Relaxed structures from a DFT study of an ordered monolayer of the alkene C8H7F9 (Ge-H* + R-CH=CH2 → Ge-CH2CH2R*, R = 1H,1H,2H,2H-perfluorohexyl) on Ge(100)-(2×1), with one H on each dimer atom; 3.13 molecules per nm², 2 per cell

They can include metastable forms, forms that only their symmetry keeps from distorting, and reference structures, such as a clean host or a free molecule. Many lattices were held, and may come from another functional. Learned potentials proposed many of the starting structures, and made any amorphous part.

A slab (16 C, 18 F, 28 Ge and 26 H atoms), relaxed in rev-vdW-DF2 with the first 16 atoms held:
88
Lattice="5.6567 -5.6567 0 5.6567 5.6567 0 0 0 42" pbc="T T F"
H 4.811 -3.675 1
H 6.503 -1.982 1
H 1.98 -0.848 1.007
H 7.639 -0.846 1
H 3.677 0.848 1.007
H 9.331 0.846 1
H 4.808 1.98 1.007
H 6.505 3.677 1.007
Ge 5.657 -2.828 1.937
Ge 2.828 0 1.937
Ge 8.485 0 1.937
Ge 5.657 2.828 1.937
Ge 4.243 -1.414 3.352
Ge 1.414 1.414 3.352
Ge 7.071 1.414 3.352
Ge 4.243 4.243 3.352
Ge 5.638 -5.636 4.797
Ge 8.463 -2.81 4.805
Ge 5.678 -0.015 4.792
Ge 8.503 2.806 4.805
Ge 4.246 1.406 6.174
Ge 7.061 4.24 6.176
Ge 4.25 -4.246 6.325
Ge 7.065 -1.403 6.32
Ge 2.843 -0.023 7.576
Ge 5.635 2.838 7.586
Ge 5.663 -2.823 7.817
Ge 8.482 0.003 7.819
Ge 1.548 1.377 9.124
Ge 7.012 1.522 9.143
Ge 4.162 -1.36 9.192
Ge 4.299 4.172 9.19
Ge 0.537 -0.466 10.386
Ge 5.165 0.522 10.422
Ge 3.381 2.29 10.527
Ge 7.92 3.377 10.512
H 0.188 -0.042 11.846
H 5.585 0.109 11.865
H 9.344 1.192 12.112
H 5.08 -2.345 12.353
C 2.719 2.461 12.411
C 7.968 2.841 12.445
H 7.77 -2.277 12.469
H 2.02 1.61 12.485
H 7.003 2.314 12.561
C 9.125 1.947 12.89
H 2.239 -1.894 13.045
H 5.031 4.07 13.038
C 4.757 -2.951 13.22
H 4.515 1.637 13.341
H 5.555 -3.683 13.418
C 3.737 2.395 13.552
H 8.821 1.376 13.786
C 4.394 3.738 13.876
H 9.265 -1.155 14
F 6.561 -0.746 14.019
H 3.949 -1.175 14.244
C 4.591 -2.047 14.453
H 3.212 2.04 14.457
F 1.13 -0.269 14.682
C 5.915 -1.533 14.97
H 6.047 2.922 15.053
C 5.22 3.643 15.164
H 4.121 -2.614 15.276
F 6.764 -2.585 15.25
F 10.52 0.306 15.628
C 5.822 4.964 15.59
F 7.525 0.952 15.942
F 4.938 0.369 15.99
H 4.584 3.283 15.989
C 5.801 -0.667 16.258
F 2.348 1.068 16.717
C 7.125 -0.039 16.802
F 1.863 -1.671 16.922
F 8.106 -0.987 16.862
C 0.837 -0.758 16.998
F 5.253 -1.439 17.246
C 1.41 0.571 17.58
F 6.054 -4.18 17.71
F 5.563 4.429 17.889
C 7.02 0.599 18.226
F 5.982 1.465 18.288
F 8.164 1.274 18.481
F 3.149 -0.387 18.951
C 2.099 0.463 18.981
F 6.858 -0.35 19.17
F 2.553 1.693 19.321
F 1.227 0.048 19.924

A slab (16 C, 18 F, 28 Ge and 26 H atoms), relaxed in rev-vdW-DF2 with the first 16 atoms held:
88
Lattice="8.4851 -2.8284 0 5.6567 5.6567 0 0 0 42" pbc="T T F"
H 6.503 -1.982 1
H 7.639 -0.846 1
H 3.677 0.848 1.007
H 9.331 0.846 1
H 4.808 1.98 1.007
H 10.467 1.982 1
H 6.505 3.677 1.007
H 7.637 4.808 1.007
Ge 2.828 0 1.937
Ge 8.485 0 1.937
Ge 5.657 2.828 1.937
Ge 11.313 2.828 1.937
Ge 4.243 -1.414 3.352
Ge 1.414 1.414 3.352
Ge 7.071 1.414 3.352
Ge 4.243 4.243 3.352
Ge 8.465 -2.807 4.78
Ge 5.675 -0.019 4.783
Ge 11.291 0.022 4.786
Ge 8.508 2.805 4.787
Ge 4.241 1.415 6.142
Ge 7.072 4.246 6.136
Ge 7.071 -1.415 6.289
Ge 9.902 1.413 6.308
Ge 2.83 -0.003 7.532
Ge 5.655 2.836 7.524
Ge 8.486 -0.019 7.777
Ge 11.331 2.828 7.782
Ge 4.172 -1.344 9.103
Ge 1.491 1.324 9.111
Ge 6.988 1.481 9.079
Ge 4.336 4.173 9.117
Ge 5.095 0.568 10.352
Ge 3.317 2.342 10.412
Ge 7.976 3.314 10.375
Ge 6.214 5.107 10.427
H 6.915 -1.623 11.485
H 5.49 0.226 11.812
H 8.375 2.86 11.811
H 8.349 -0.704 11.906
C 7.711 -1.539 12.25
C 0.05 0.003 12.28
C 11.327 0.018 12.304
H 11.382 1.119 12.343
H 10.27 -0.256 12.45
H 5.15 4.819 12.727
H 0.975 0.128 12.867
H 10.743 3.929 12.921
H 4.801 2.426 13.135
H 3.658 1.096 13.281
C 3.741 2.195 13.355
C 7.063 -1.164 13.596
H 6.866 -0.08 13.625
H 11.577 2.648 13.823
C 11.405 3.734 13.783
F 8.526 4.266 14.006
H 7.75 -1.389 14.429
F 9.22 2.25 14.636
H 9.755 -0.137 14.771
C 3.458 2.617 14.804
H 12.046 0.881 14.911
C 4.992 -1.55 15.04
C 9.183 3.573 15.004
F 4.917 -0.176 15.186
H 1.946 1.096 15.179
C 10.567 -0.648 15.311
F 6.208 4.342 15.328
F 6.655 2.194 15.441
H 4.221 2.164 15.452
C 6.805 3.381 16.08
F 11.271 3.62 16.165
C 8.323 3.701 16.297
F 8.078 0.113 16.646
F 2.755 -0.676 16.76
C 10.404 -0.327 16.787
F 8.714 -1.98 17.006
F 10.637 1.014 17.005
C 8.981 -0.672 17.325
F 8.786 2.86 17.254
F 6.182 3.32 17.269
F 2.839 1.819 17.558
F 6.664 -1.726 18.847
F 6.528 0.471 18.818
C 8.734 -0.501 18.855
C 7.231 -0.582 19.29
F 9.208 0.711 19.267
F 9.404 -1.488 19.517
F 7.172 -0.564 20.641

A slab (28 Ge and 12 H atoms), relaxed in rev-vdW-DF2 with the first 16 atoms held:
40
Lattice="8.4851 -2.8284 0 5.6567 5.6567 0 0 0 42" pbc="T T F"
H 6.503 -1.982 1
H 7.639 -0.846 1
H 3.677 0.848 1.007
H 9.331 0.846 1
H 4.808 1.98 1.007
H 10.467 1.982 1
H 6.505 3.677 1.007
H 7.637 4.808 1.007
Ge 2.828 0 1.937
Ge 8.485 0 1.937
Ge 5.657 2.828 1.937
Ge 11.313 2.828 1.937
Ge 4.243 -1.414 3.352
Ge 1.414 1.414 3.352
Ge 7.071 1.414 3.352
Ge 4.243 4.243 3.352
Ge 8.467 -2.808 4.787
Ge 5.677 -0.02 4.786
Ge 11.292 0.021 4.786
Ge 8.504 2.808 4.785
Ge 4.242 1.415 6.147
Ge 7.072 4.242 6.149
Ge 7.07 -1.414 6.301
Ge 9.898 1.415 6.302
Ge 2.83 -0.001 7.538
Ge 5.657 2.828 7.54
Ge 8.484 -0.001 7.788
Ge 11.315 2.828 7.788
Ge 4.164 -1.338 9.117
Ge 1.494 1.337 9.113
Ge 6.991 1.492 9.117
Ge 4.322 4.168 9.119
Ge 5.129 0.525 10.404
Ge 3.354 2.302 10.399
Ge 7.962 3.353 10.404
Ge 6.188 5.132 10.399
H 5.515 0.139 11.86
H 2.969 2.683 11.858
H 8.349 2.967 11.859
H 5.804 5.517 11.856

A slab (16 C, 18 F, 28 Ge and 26 H atoms), relaxed in rev-vdW-DF2 with the first 16 atoms held:
88
Lattice="5.6567 -5.6567 0 5.6567 5.6567 0 0 0 42" pbc="T T F"
H 4.811 -3.675 1
H 6.503 -1.982 1
H 1.98 -0.848 1.007
H 7.639 -0.846 1
H 3.677 0.848 1.007
H 9.331 0.846 1
H 4.808 1.98 1.007
H 6.505 3.677 1.007
Ge 5.657 -2.828 1.937
Ge 2.828 0 1.937
Ge 8.485 0 1.937
Ge 5.657 2.828 1.937
Ge 4.243 -1.414 3.352
Ge 1.414 1.414 3.352
Ge 7.071 1.414 3.352
Ge 4.243 4.243 3.352
Ge 2.854 -2.849 4.8
Ge 8.464 -2.802 4.796
Ge 5.673 -0.022 4.804
Ge 11.29 0.018 4.799
Ge 4.233 1.419 6.171
Ge 7.07 4.24 6.168
Ge 7.075 -1.415 6.329
Ge 9.901 1.411 6.329
Ge 2.793 0.027 7.573
Ge 5.676 2.807 7.572
Ge 5.663 -2.835 7.825
Ge 8.491 -0.005 7.83
Ge 4.157 -1.315 9.1
Ge 4.36 4.166 9.136
Ge 1.476 1.338 9.216
Ge 6.988 1.47 9.187
Ge 2.327 -2.281 10.425
Ge 3.388 2.315 10.448
Ge 5.119 0.475 10.487
Ge 6.165 5.122 10.538
H 2.848 -2.63 11.857
H 3.01 2.765 11.896
H 6.153 -1.131 12.175
C 5.668 -0.147 12.311
H 7.465 1.039 12.272
H 10.266 -1.039 12.432
H 10.607 0.705 12.432
C 5.423 5.363 12.395
H 4.756 -0.299 12.916
H 2.278 0.931 13.048
C 6.615 0.859 12.953
H 6.099 1.833 13.06
H 7.028 4.282 13.39
C 0.722 -0.498 13.572
C 1.583 0.726 13.881
H 6.586 -4.044 13.974
H 7.831 -0.446 14.189
H 8.697 2.003 14.162
C 7.182 0.44 14.311
H 5.779 4.914 14.467
F 4.08 2.12 14.678
C 7.979 1.61 14.903
H 6.373 0.153 15.002
H 3.1 -0.282 15.095
C 2.363 0.535 15.186
H 7.297 2.432 15.173
C 3.108 1.781 15.615
F 7.911 -2.795 15.699
F 9.76 0.313 15.784
F 4.649 -2.645 15.894
H 1.673 0.263 16.001
C 8.768 1.222 16.13
F 5.511 3.272 16.708
C 3.813 -3.226 16.823
F 4.753 0.611 16.846
C 3.822 1.612 16.995
F 7.961 0.607 17.06
F 2.847 -2.307 17.154
C 4.542 2.861 17.589
F 5.619 -4.442 17.805
F 9.297 -1.79 17.754
F 6.231 -1.731 17.91
F 2.888 1.198 17.908
C 4.643 -3.532 18.109
C 5.355 -2.3 18.764
F 6.139 1.651 18.94
C 5.235 2.653 18.978
F 9.476 1.588 19.053
F 4.451 -1.372 19.153
F 5.876 3.801 19.304
F 6.031 -2.728 19.854
F 4.32 2.383 19.932

A slab (28 Ge and 12 H atoms), relaxed in rev-vdW-DF2 with the first 16 atoms held:
40
Lattice="5.6567 -5.6567 0 5.6567 5.6567 0 0 0 42" pbc="T T F"
H 4.811 -3.675 1
H 6.503 -1.982 1
H 1.98 -0.848 1.007
H 7.639 -0.846 1
H 3.677 0.848 1.007
H 9.331 0.846 1
H 4.808 1.98 1.007
H 6.505 3.677 1.007
Ge 5.657 -2.828 1.937
Ge 2.828 0 1.937
Ge 8.485 0 1.937
Ge 5.657 2.828 1.937
Ge 4.243 -1.414 3.352
Ge 1.414 1.414 3.352
Ge 7.071 1.414 3.352
Ge 4.243 4.243 3.352
Ge 5.636 -5.636 4.802
Ge 8.464 -2.808 4.802
Ge 5.677 -0.019 4.801
Ge 8.504 2.808 4.802
Ge 4.242 1.414 6.174
Ge 7.067 4.24 6.175
Ge 7.069 -1.413 6.328
Ge 9.897 1.413 6.328
Ge 2.831 -0.007 7.577
Ge 5.65 2.831 7.582
Ge 5.653 -2.827 7.825
Ge 8.483 -0.001 7.829
Ge 4.16 -1.337 9.172
Ge 1.495 1.333 9.157
Ge 6.989 1.497 9.166
Ge 4.317 4.162 9.174
Ge 0.525 -0.52 10.467
Ge 5.131 0.525 10.469
Ge 3.35 2.295 10.469
Ge 7.952 3.357 10.472
H 0.134 -0.12 11.919
H 5.527 0.132 11.921
H 2.951 2.686 11.922
H 8.346 2.962 11.924
